Relaxed structures from a DFT study of these cases:
- (cyclopentadienyl)trimethoxohafnium adsorbed on a full inhibitor layer of acetic acid (bound by AcOH → C2H3O2* + ½ H2; 6.7 per nm²) on bare Cu(111)
- the reaction HfCp(OMe)3 → Hf(C5H5)(OMe)2* + OMe* (HfCp(OMe)3 = (cyclopentadienyl)trimethoxohafnium) at a full inhibitor layer of acetic acid (bound by AcOH → C2H3O2* + ½ H2; 6.7 per nm²) on bare Cu(111)
- the reaction [C2H3O2]* + HfCp(OMe)3 → OMe* + [C2H3O2]Hf(C5H5)(OMe)2* (HfCp(OMe)3 = (cyclopentadienyl)trimethoxohafnium) at a full inhibitor layer of acetic acid (bound by AcOH → C2H3O2* + ½ H2; 6.7 per nm²) on bare Cu(111)
- (cyclopentadienyl)trimethoxohafnium adsorbed on a full inhibitor layer of acetic acid (bound by AcOH → C2H3O2* + ½ H2; 6.7 per nm²), less one molecule per cell, on bare Cu(111)
- the reaction HfCp(OMe)3 → Hf(C5H5)(OMe)2* + OMe* (HfCp(OMe)3 = (cyclopentadienyl)trimethoxohafnium) at a full inhibitor layer of acetic acid (bound by AcOH → C2H3O2* + ½ H2; 6.7 per nm²), less one molecule per cell, on bare Cu(111)
- the reaction [C2H3O2]* + HfCp(OMe)3 → OMe* + [C2H3O2]Hf(C5H5)(OMe)2* (HfCp(OMe)3 = (cyclopentadienyl)trimethoxohafnium) at a full inhibitor layer of acetic acid (bound by AcOH → C2H3O2* + ½ H2; 6.7 per nm²), less one molecule per cell, on bare Cu(111)

They can include metastable forms and reference structures, such as a clean host or a free molecule. Learned potentials proposed many of the starting structures, and made any amorphous part.

A slab (C26Cu108H41HfO21), relaxed in r2SCAN+rVV10 with the first 54 atoms held:
197
Lattice="13.0813 0 0 -6.5407 11.3288 0 0 0 27.5" pbc="T T F"
Cu 2.907 0 6
Cu 7.267 0 6
Cu 11.628 0 6
Cu 0.727 1.259 6
Cu 5.087 1.259 6
Cu 9.448 1.259 6
Cu -1.454 2.518 6
Cu 2.907 2.518 6
Cu 7.267 2.518 6
Cu 0.727 3.776 6
Cu 5.087 3.776 6
Cu 9.448 3.776 6
Cu -1.454 5.035 6
Cu 2.907 5.035 6
Cu 7.267 5.035 6
Cu -3.634 6.294 6
Cu 0.727 6.294 6
Cu 5.087 6.294 6
Cu -1.454 7.553 6
Cu 2.907 7.553 6
Cu 7.267 7.553 6
Cu -3.634 8.811 6
Cu 0.727 8.811 6
Cu 5.087 8.811 6
Cu -5.814 10.07 6
Cu -1.453 10.07 6
Cu 2.907 10.07 6
Cu 1.454 0 8.055
Cu 5.814 0 8.055
Cu 10.174 0 8.055
Cu -0.727 1.259 8.055
Cu 3.634 1.259 8.055
Cu 7.994 1.259 8.055
Cu 1.454 2.518 8.055
Cu 5.814 2.518 8.055
Cu 10.174 2.518 8.055
Cu -0.727 3.776 8.055
Cu 3.634 3.776 8.055
Cu 7.994 3.776 8.055
Cu -2.907 5.035 8.055
Cu 1.454 5.035 8.055
Cu 5.814 5.035 8.055
Cu -0.727 6.294 8.055
Cu 3.634 6.294 8.055
Cu 7.994 6.294 8.055
Cu -2.907 7.553 8.055
Cu 1.454 7.553 8.055
Cu 5.814 7.553 8.055
Cu -5.087 8.811 8.055
Cu -0.727 8.811 8.055
Cu 3.634 8.811 8.055
Cu -2.907 10.07 8.055
Cu 1.454 10.07 8.055
Cu 5.814 10.07 8.055
Cu 2.154 1.233 10.089
Cu 6.543 1.25 10.083
Cu 10.902 1.242 10.057
Cu -0.025 2.496 10.113
Cu 4.34 2.51 10.086
Cu 8.709 2.51 10.082
Cu 2.17 3.75 10.111
Cu 6.517 3.774 10.116
Cu 10.886 3.763 10.135
Cu -0.003 5.028 10.087
Cu 4.354 5.032 10.146
Cu 8.709 5.02 10.079
Cu -2.163 6.285 10.103
Cu 2.179 6.259 10.136
Cu 6.509 6.289 10.084
Cu 8.72 7.548 10.082
Cu -2.177 8.798 10.15
Cu 2.159 8.762 10.087
Cu 6.527 8.799 10.129
Cu -4.368 10.044 10.138
Cu 4.367 10.038 10.086
Cu -2.188 11.291 10.089
Cu 2.143 11.312 10.074
Cu 6.54 11.311 10.128
Cu -0.006 7.545 10.166
Cu 4.356 7.542 10.167
Cu -0.006 10.041 10.15
Cu 5.105 1.244 12.029
Cu 9.415 1.23 12.024
Cu 2.87 10.032 12.005
Cu 2.883 2.459 12.103
Cu 7.255 2.508 12.11
Cu 0.686 3.729 12.096
Cu 7.249 5.045 12.074
Cu -3.599 6.263 12.053
Cu 0.731 6.266 12.148
Cu 7.269 7.54 12.078
Cu -3.64 11.311 12.108
Cu 5.059 11.291 12.094
Cu 7.265 0.02 12.157
Cu 0.657 1.277 12.174
Cu 11.577 2.513 12.169
Cu 5.092 3.713 12.163
Cu 9.445 3.785 12.156
Cu 2.892 4.945 12.17
Cu -1.48 4.982 12.158
Cu 5.074 6.269 12.211
Cu -1.46 7.517 12.197
Cu 2.889 7.498 12.153
Cu -3.654 8.776 12.168
Cu 0.735 8.795 12.232
Cu 5.064 8.819 12.224
Cu -1.467 10.08 12.187
Cu 7.258 10.067 12.167
O 10.725 1.066 13.508
O -0.015 5.124 13.737
O 2.981 1.241 13.819
O 8.281 3.242 13.807
O 7.604 6.167 13.777
O 6.936 0.387 14.089
O 4.941 3.548 14.138
O 2.912 4.504 14.104
O 2.872 7.547 14.099
O -3.627 8.544 14.113
O 7.191 10.084 14.132
O -1.401 10.373 14.146
O 0.803 1.54 14.223
O 5.42 6.311 14.223
O -1.687 7.416 14.16
O 1.157 8.98 14.197
O 5.136 9.197 14.192
H 2.938 11.021 14.443
C 1.959 1.253 14.6
C 6.61 6.312 14.586
C 10.144 0.531 14.681
C 3.921 4.032 14.699
C -2.655 8.014 14.712
C 2.137 8.365 14.707
C 6.169 9.673 14.74
C -0.485 11.036 14.695
C -0.181 5.125 15.007
C 8.455 3.361 15.051
H 9.546 1.293 15.182
H 10.919 0.177 15.36
H 1.712 5.95 15.431
H 6.56 2.465 15.452
O 9.522 3.864 15.506
O -1.073 4.422 15.536
H 0.315 7.002 15.721
C 0.703 5.986 15.833
C 2.24 0.852 16.017
C 7.39 2.899 15.995
C 6.976 6.542 16.02
H -4.014 11.126 15.982
H -0.845 1.679 16.127
H 7.522 7.485 16.065
C 2.467 8.646 16.15
C 3.895 4.095 16.204
C -2.674 8.072 16.213
H 3.101 9.536 16.175
C 6.186 9.777 16.248
C -0.457 11.056 16.201
H 3.093 1.412 16.399
H 7.666 5.775 16.376
H 4.167 5.116 16.485
H -3.098 9.021 16.54
H 5.929 10.796 16.542
H 5.448 0.543 16.554
H 4.609 3.404 16.648
H 7.058 3.752 16.588
H 2.889 3.905 16.577
H -3.307 7.267 16.596
H 3.03 7.818 16.577
H -1.678 7.924 16.621
H 7.189 9.581 16.626
H -0.851 10.122 16.594
H 0.557 11.225 16.559
H 1.374 0.979 16.66
H 7.824 2.183 16.696
H 6.093 6.598 16.653
H 1.565 8.844 16.727
H 5.467 9.094 16.694
H 0.651 5.711 16.882
C 11.923 1.946 17.128
Hf -2.353 4.14 17.244
H 9.881 1.067 17.324
C 10.677 1.665 17.741
H 0.552 3.189 17.813
C -0.42 2.763 18.013
O -1.5 5.75 17.961
O 9.057 4.661 18.12
H 7.255 5.257 18.895
H -1.266 7.554 18.906
C 10.649 2.316 18.997
H 7.655 3.55 19.146
C 8.079 4.563 19.1
C -1.717 6.568 19.067
C -1.205 2.995 19.166
H -2.79 6.709 19.257
H 9.826 2.313 19.694
H -0.93 3.609 20.01
H -1.266 6.141 19.974
H 8.479 4.804 20.094

A slab (C26Cu108H41HfO21), relaxed in r2SCAN+rVV10 with the first 54 atoms held:
197
Lattice="13.0813 0 0 -6.5407 11.3288 0 0 0 27.5" pbc="T T F"
Cu 2.907 0 6
Cu 7.267 0 6
Cu 11.628 0 6
Cu 0.727 1.259 6
Cu 5.087 1.259 6
Cu 9.448 1.259 6
Cu -1.454 2.518 6
Cu 2.907 2.518 6
Cu 7.267 2.518 6
Cu 0.727 3.776 6
Cu 5.087 3.776 6
Cu 9.448 3.776 6
Cu -1.454 5.035 6
Cu 2.907 5.035 6
Cu 7.267 5.035 6
Cu -3.634 6.294 6
Cu 0.727 6.294 6
Cu 5.087 6.294 6
Cu -1.454 7.553 6
Cu 2.907 7.553 6
Cu 7.267 7.553 6
Cu -3.634 8.811 6
Cu 0.727 8.811 6
Cu 5.087 8.811 6
Cu -5.814 10.07 6
Cu -1.453 10.07 6
Cu 2.907 10.07 6
Cu 1.454 0 8.055
Cu 5.814 0 8.055
Cu 10.174 0 8.055
Cu -0.727 1.259 8.055
Cu 3.634 1.259 8.055
Cu 7.994 1.259 8.055
Cu 1.454 2.518 8.055
Cu 5.814 2.518 8.055
Cu 10.174 2.518 8.055
Cu -0.727 3.776 8.055
Cu 3.634 3.776 8.055
Cu 7.994 3.776 8.055
Cu -2.907 5.035 8.055
Cu 1.454 5.035 8.055
Cu 5.814 5.035 8.055
Cu -0.727 6.294 8.055
Cu 3.634 6.294 8.055
Cu 7.994 6.294 8.055
Cu -2.907 7.553 8.055
Cu 1.454 7.553 8.055
Cu 5.814 7.553 8.055
Cu -5.087 8.811 8.055
Cu -0.727 8.811 8.055
Cu 3.634 8.811 8.055
Cu -2.907 10.07 8.055
Cu 1.454 10.07 8.055
Cu 5.814 10.07 8.055
Cu -2.195 6.266 10.049
Cu 2.181 1.226 10.089
Cu 10.9 1.237 10.11
Cu 6.55 1.258 10.106
Cu -0.011 2.486 10.089
Cu 4.338 2.51 10.098
Cu 8.709 2.497 10.11
Cu 10.882 3.723 10.11
Cu 2.19 3.759 10.086
Cu 6.508 3.778 10.14
Cu 0.012 5.047 10.071
Cu 4.346 5.03 10.149
Cu 8.705 5.016 10.108
Cu 2.181 6.278 10.139
Cu 6.505 6.284 10.098
Cu -0.02 7.538 10.103
Cu 8.705 7.535 10.106
Cu -2.207 8.783 10.099
Cu 2.168 8.79 10.109
Cu 6.531 8.798 10.139
Cu -4.37 10.045 10.141
Cu 4.362 10.038 10.114
Cu 0.006 10.068 10.082
Cu -2.18 11.295 10.079
Cu 2.162 11.313 10.101
Cu 6.533 11.316 10.131
Cu 4.351 7.545 10.179
Cu 0.705 3.792 12.024
Cu -1.436 4.965 12.026
Cu 5.091 1.241 12.05
Cu 0.757 1.262 12.132
Cu 9.422 1.283 12.104
Cu 2.867 2.482 12.121
Cu 7.243 5.042 12.12
Cu 9.486 6.224 12.085
Cu -1.493 7.474 12.085
Cu 7.274 7.524 12.111
Cu 0.67 8.81 12.105
Cu -1.459 9.996 12.072
Cu 2.838 10.003 12.097
Cu -3.55 11.29 12.117
Cu 5.119 11.32 12.14
Cu 7.23 0.025 12.163
Cu -1.405 2.51 12.203
Cu 7.24 2.532 12.154
Cu 5.046 3.709 12.198
Cu 9.49 3.752 12.158
Cu 2.85 4.999 12.17
Cu 0.675 6.287 12.177
Cu 5.036 6.252 12.204
Cu 2.869 7.555 12.178
Cu -3.673 8.787 12.193
Cu 5.117 8.789 12.222
Cu -5.801 10.089 12.169
O 3.528 11.277 13.412
O 8.429 3.16 13.821
O -2.475 6.68 13.798
O 7.479 6.207 13.854
O -0.662 9.388 13.915
O 1.853 1.887 13.95
O 3.285 0.175 14.085
O 4.601 3.427 14.136
O 2.812 4.781 14.136
O 0.643 6.702 14.12
O 2.571 7.853 14.102
O -6.015 10.429 14.112
O 6.818 0.07 14.157
O -1.186 2.127 14.159
O 5.277 6.204 14.219
O -3.631 8.547 14.217
O 5.359 8.98 14.188
H 0.494 4.219 14.521
C 2.49 0.995 14.605
H -1.16 4.848 14.553
C 6.45 6.282 14.624
C -2.997 7.544 14.598
C -0.361 10.415 14.608
C 3.697 4.1 14.714
C 1.589 7.313 14.684
C 6.178 9.77 14.726
C 3.327 11.217 14.824
H 8.903 0.331 15.072
C 8.502 3.114 15.097
C -0.445 4.209 15.081
H 3.342 10.17 15.14
C -0.976 2.821 15.168
H 10.657 0.451 15.319
H 6.435 3.465 15.392
H 6.941 1.824 15.641
O 9.596 3.269 15.691
C 7.228 2.861 15.832
H -1.927 10.332 16.001
C -0.84 10.42 16.032
C 2.3 0.935 16.094
H -0.264 4.635 16.068
C 6.743 6.479 16.083
C -2.789 7.269 16.056
C 3.685 4.118 16.22
H -1.713 7.23 16.238
H 7.403 7.342 16.185
C 1.572 7.408 16.188
C 6.109 9.961 16.221
H -3.193 6.283 16.303
H 1.419 1.495 16.402
O -1.192 2.349 16.352
H 5.985 11.025 16.432
H -4.328 11.22 16.391
H 4.039 5.101 16.536
H 7.288 5.615 16.47
H 1.887 8.402 16.505
H 5.991 0.001 16.553
H 3.186 1.349 16.58
H 4.343 3.358 16.637
H 2.666 3.99 16.586
H 5.829 6.64 16.65
H 2.303 6.693 16.572
H 0.592 7.163 16.591
H 5.285 9.392 16.647
H -0.448 9.546 16.555
H -3.246 8.038 16.675
H 7.052 9.643 16.67
H 7.34 3.037 16.898
H 1.778 10.808 17.24
O 9.138 1.298 17.675
Hf 10.359 2.796 17.719
O 9.309 4.445 18.016
C 2.324 11.313 18.044
H 3.244 10.743 18.231
H 0.346 3.205 18.435
H 8.741 6.351 18.508
H 12.532 0.696 18.727
H 1.706 11.276 18.949
C -0.525 2.908 18.999
C 8.85 5.358 18.96
C 12.08 1.581 19.148
H 7.866 5.06 19.346
C -1.415 3.77 19.665
H -1.34 4.846 19.712
H 9.527 5.456 19.818
C 10.909 1.63 19.934
H 10.301 0.786 20.217
C 10.636 2.978 20.237
H 9.79 3.343 20.8

A slab (C18Cu108H27O18), relaxed in r2SCAN+rVV10 with the first 54 atoms held:
171
Lattice="13.0813 0 0 -6.5407 11.3288 0 0 0 25" pbc="T T F"
Cu 2.907 0 6
Cu 7.267 0 6
Cu 11.628 0 6
Cu 0.727 1.259 6
Cu 5.087 1.259 6
Cu 9.448 1.259 6
Cu -1.454 2.518 6
Cu 2.907 2.518 6
Cu 7.267 2.518 6
Cu 0.727 3.776 6
Cu 5.087 3.776 6
Cu 9.448 3.776 6
Cu -1.454 5.035 6
Cu 2.907 5.035 6
Cu 7.267 5.035 6
Cu -3.634 6.294 6
Cu 0.727 6.294 6
Cu 5.087 6.294 6
Cu -1.454 7.553 6
Cu 2.907 7.553 6
Cu 7.267 7.553 6
Cu -3.634 8.811 6
Cu 0.727 8.811 6
Cu 5.087 8.811 6
Cu -5.814 10.07 6
Cu -1.453 10.07 6
Cu 2.907 10.07 6
Cu 1.454 0 8.056
Cu 5.814 0 8.056
Cu 10.174 0 8.056
Cu -0.727 1.259 8.056
Cu 3.634 1.259 8.056
Cu 7.994 1.259 8.056
Cu 1.454 2.518 8.056
Cu 5.814 2.518 8.056
Cu 10.174 2.518 8.056
Cu -0.727 3.776 8.056
Cu 3.634 3.776 8.056
Cu 7.994 3.776 8.056
Cu -2.907 5.035 8.056
Cu 1.454 5.035 8.056
Cu 5.814 5.035 8.056
Cu -0.727 6.294 8.056
Cu 3.634 6.294 8.056
Cu 7.994 6.294 8.056
Cu -2.907 7.553 8.056
Cu 1.454 7.553 8.056
Cu 5.814 7.553 8.056
Cu -5.087 8.811 8.056
Cu -0.727 8.811 8.056
Cu 3.634 8.811 8.056
Cu -2.907 10.07 8.056
Cu 1.454 10.07 8.056
Cu 5.814 10.07 8.056
Cu -2.191 6.275 10.046
Cu 2.165 1.225 10.123
Cu 6.541 1.246 10.102
Cu 10.885 1.232 10.095
Cu 0.008 2.484 10.068
Cu 4.334 2.506 10.106
Cu 8.705 2.505 10.08
Cu 10.882 3.749 10.085
Cu 2.2 3.759 10.107
Cu 6.512 3.772 10.129
Cu 0.012 5.044 10.077
Cu 8.705 5.024 10.099
Cu 6.499 6.289 10.095
Cu -0.003 7.536 10.115
Cu 8.704 7.54 10.106
Cu -2.206 8.787 10.097
Cu 2.165 8.777 10.105
Cu 6.528 8.799 10.139
Cu -4.377 10.04 10.148
Cu 0.009 10.059 10.087
Cu 4.372 10.057 10.118
Cu -2.181 11.293 10.073
Cu 2.16 11.323 10.104
Cu 6.536 11.315 10.143
Cu 4.353 5.03 10.16
Cu 2.189 6.266 10.16
Cu 4.344 7.55 10.183
Cu 0.707 3.78 12.035
Cu -1.446 4.974 12.049
Cu 5.095 1.222 12.056
Cu 9.431 1.225 12.122
Cu 7.236 2.516 12.123
Cu -1.454 2.561 12.064
Cu 9.454 3.766 12.131
Cu 7.247 5.033 12.105
Cu 9.48 6.229 12.079
Cu -1.465 7.481 12.063
Cu 7.254 7.539 12.106
Cu 0.704 8.812 12.139
Cu -1.446 10.002 12.072
Cu 2.875 10.071 12.069
Cu -3.555 11.273 12.109
Cu 7.267 0.006 12.168
Cu 0.742 1.264 12.186
Cu 2.869 2.465 12.155
Cu 5.08 3.708 12.188
Cu 2.885 4.974 12.212
Cu 0.687 6.247 12.183
Cu 5.033 6.289 12.213
Cu 2.851 7.57 12.199
Cu -3.658 8.777 12.205
Cu 5.066 8.842 12.207
Cu -5.81 10.079 12.19
Cu 5.015 11.319 12.181
O 12.128 1.385 13.598
O 8.677 2.59 13.62
O -2.373 6.637 13.714
O 7.49 6.276 13.777
O -0.487 9.281 13.87
O 2.118 1.892 14.015
O 3.448 0.099 14.058
O 4.878 3.469 14.146
O 0.657 6.414 14.14
O 2.481 7.726 14.113
O 5.149 9.174 14.133
O 2.988 4.684 14.163
O 5.306 6.315 14.227
O -3.513 8.492 14.214
O 7.148 10.191 14.156
O 0.454 11.288 14.152
C 2.687 0.928 14.621
C 6.491 6.296 14.598
C -2.874 7.479 14.558
C -0.161 10.291 14.592
C 3.913 4.049 14.73
C 1.574 7.071 14.702
C 6.135 9.691 14.728
C 11.809 1.745 14.852
C 8.738 3.097 14.854
H -1.254 3.867 14.852
H 0.359 3.149 14.959
O 9.364 4.113 15.088
C -0.674 3.052 15.297
O 11.075 1.067 15.538
H 6.923 2.266 15.573
H 8.357 1.311 15.919
C 7.969 2.328 15.883
C -2.632 7.154 15.995
H -1.688 10.303 16.024
C -0.596 10.256 16.025
C 2.451 0.77 16.095
C 6.849 6.288 16.05
H -1.554 7.071 16.141
C 3.88 3.988 16.233
H -3.059 6.169 16.197
C 1.622 7.084 16.205
H 7.561 7.091 16.243
C 6.097 9.711 16.232
H 7.365 5.351 16.274
H -4.243 11.042 16.306
H 1.594 1.355 16.422
H -0.749 3.142 16.379
H 2.453 6.446 16.508
H -0.308 9.31 16.482
H 3.34 1.102 16.634
H 4.57 3.238 16.614
H 2.864 3.793 16.577
H 4.181 4.965 16.613
H 0.703 6.694 16.638
H 1.836 8.09 16.565
H 5.361 8.999 16.597
H 7.085 9.494 16.636
H 5.798 10.711 16.55
H -0.184 11.094 16.582
H 5.97 6.406 16.677
H -3.052 7.911 16.653
H 8.065 2.807 16.854

A slab (C26Cu108H41HfO21), relaxed in r2SCAN+rVV10 with the first 54 atoms held:
197
Lattice="13.0813 0 0 -6.5407 11.3288 0 0 0 27.5" pbc="T T F"
Cu 2.907 0 6
Cu 7.267 0 6
Cu 11.628 0 6
Cu 0.727 1.259 6
Cu 5.087 1.259 6
Cu 9.448 1.259 6
Cu -1.454 2.518 6
Cu 2.907 2.518 6
Cu 7.267 2.518 6
Cu 0.727 3.776 6
Cu 5.087 3.776 6
Cu 9.448 3.776 6
Cu -1.454 5.035 6
Cu 2.907 5.035 6
Cu 7.267 5.035 6
Cu -3.634 6.294 6
Cu 0.727 6.294 6
Cu 5.087 6.294 6
Cu -1.454 7.553 6
Cu 2.907 7.553 6
Cu 7.267 7.553 6
Cu -3.634 8.811 6
Cu 0.727 8.811 6
Cu 5.087 8.811 6
Cu -5.814 10.07 6
Cu -1.453 10.07 6
Cu 2.907 10.07 6
Cu 1.454 0 8.055
Cu 5.814 0 8.055
Cu 10.174 0 8.055
Cu -0.727 1.259 8.055
Cu 3.634 1.259 8.055
Cu 7.994 1.259 8.055
Cu 1.454 2.518 8.055
Cu 5.814 2.518 8.055
Cu 10.174 2.518 8.055
Cu -0.727 3.776 8.055
Cu 3.634 3.776 8.055
Cu 7.994 3.776 8.055
Cu -2.907 5.035 8.055
Cu 1.454 5.035 8.055
Cu 5.814 5.035 8.055
Cu -0.727 6.294 8.055
Cu 3.634 6.294 8.055
Cu 7.994 6.294 8.055
Cu -2.907 7.553 8.055
Cu 1.454 7.553 8.055
Cu 5.814 7.553 8.055
Cu -5.087 8.811 8.055
Cu -0.727 8.811 8.055
Cu 3.634 8.811 8.055
Cu -2.907 10.07 8.055
Cu 1.454 10.07 8.055
Cu 5.814 10.07 8.055
Cu 13.062 0.004 10.093
Cu 10.876 1.227 10.108
Cu 0.011 2.476 10.105
Cu 8.7 2.478 10.097
Cu 6.528 3.737 10.128
Cu 10.897 3.748 10.07
Cu 2.189 3.755 10.105
Cu -0.011 5.009 10.076
Cu 4.354 5.012 10.131
Cu 8.703 5.024 10.087
Cu -2.204 6.264 10.088
Cu 2.192 6.276 10.101
Cu 6.527 6.292 10.068
Cu 0.008 7.546 10.066
Cu 4.356 7.545 10.136
Cu 8.72 7.526 10.06
Cu -2.19 8.81 10.08
Cu 2.156 8.799 10.144
Cu 6.51 8.81 10.077
Cu 4.323 10.047 10.141
Cu -4.364 10.072 10.074
Cu -2.181 11.309 10.146
Cu 6.548 1.243 10.162
Cu 2.187 1.252 10.151
Cu 4.355 2.503 10.153
Cu -0.007 10.061 10.164
Cu 2.157 11.298 10.181
Cu 9.468 3.775 12.044
Cu -1.474 7.48 12.023
Cu 7.278 7.571 12.034
Cu -3.634 8.772 12.047
Cu 7.251 10.096 12.04
Cu 5.081 1.232 12.144
Cu 9.459 1.258 12.148
Cu -1.458 2.535 12.088
Cu 0.692 3.763 12.088
Cu -1.463 5.011 12.137
Cu 2.868 5.023 12.149
Cu 7.299 5.059 12.068
Cu 0.686 6.233 12.059
Cu 5.113 6.283 12.124
Cu 2.913 7.506 12.127
Cu 5.073 11.322 12.12
Cu 0.698 1.261 12.2
Cu 2.877 2.525 12.203
Cu 7.319 2.546 12.225
Cu 5.106 3.759 12.189
Cu 9.464 6.246 12.169
Cu 0.676 8.711 12.181
Cu 5.117 8.798 12.192
Cu -1.496 9.975 12.193
Cu 2.862 10.025 12.227
Cu -3.652 11.283 12.161
Cu 0.688 11.279 12.255
O -4.849 8.464 13.689
O 6.296 6.003 13.799
O 2.956 7.554 14.047
O 5.143 11.175 14.039
O 5.115 1.199 14.062
O 9.503 1.363 14.085
O 2.855 4.98 14.096
O 0.235 8.227 14.095
O -1.736 9.288 14.099
O -3.821 11.112 14.108
O 0.874 1.044 14.151
O 2.933 2.753 14.168
O 7.777 2.778 14.196
O 5.42 3.989 14.165
O 9.165 6.504 14.177
O 5.495 8.966 14.152
O 2.71 9.776 14.182
O 0.411 11.26 14.234
C 8.654 7.59 14.525
H 9.843 4.216 14.628
C 6.012 5.007 14.562
C 1.847 0.466 14.701
C 5.968 0.557 14.717
C 8.659 2.04 14.72
C 2.994 3.887 14.703
C -2.161 4.228 14.706
H -1.793 6.411 14.729
C 2.77 8.625 14.682
C -0.786 8.69 14.675
C 5.348 10.11 14.667
C -1.383 5.418 14.771
H 11.537 2.074 14.881
C -1.286 3.126 14.88
C -0.032 5.057 14.99
C 0.019 3.645 15.058
H 0.805 5.737 15.068
H 0.883 3.019 15.181
C 6.471 5.11 15.985
H 7.563 5.171 15.985
C -4.563 7.939 15.97
H -4.101 8.917 16.115
C 5.752 0.538 16.208
C 1.996 0.611 16.196
C 8.743 1.95 16.221
C 3.207 3.965 16.195
H 7.455 8.044 16.193
C -0.866 8.504 16.17
C 2.624 8.469 16.173
C 5.4 10.255 16.165
H 2.951 1.099 16.382
H 6.083 6.027 16.431
H 1.861 7.717 16.362
H 6.142 11.009 16.418
H -1.695 11.29 16.401
H 8.61 0.902 16.493
H 3.914 3.197 16.505
H 3.574 4.954 16.462
H -0.556 7.498 16.451
H -1.867 8.709 16.542
H 4.431 10.634 16.494
H 1.192 1.212 16.62
H 5.585 1.558 16.556
H 9.742 2.24 16.551
H 6.152 4.243 16.558
H -4.102 7.184 16.604
H 3.564 8.096 16.585
H -0.164 9.2 16.63
H 6.587 0.093 16.741
H 7.998 2.572 16.712
H 2.262 3.792 16.717
H 5.624 9.317 16.667
H 2.355 9.409 16.651
H -4.522 10.961 16.678
Hf -1.294 4.384 17.081
O 10.03 5.147 17.482
O -1.326 2.744 18.065
O -0.071 5.463 18.089
H 1.908 6.021 18.112
H 10.857 0.935 18.437
H 8.213 5.478 18.38
H -0.453 0.938 18.515
C 9.24 5.196 18.639
H 0.754 7.258 18.645
C 11.73 1.525 18.736
C 0.973 6.184 18.659
H 9.207 4.223 19.145
H 9.626 5.937 19.35
H 1.124 5.879 19.7
H 11.685 1.687 19.818
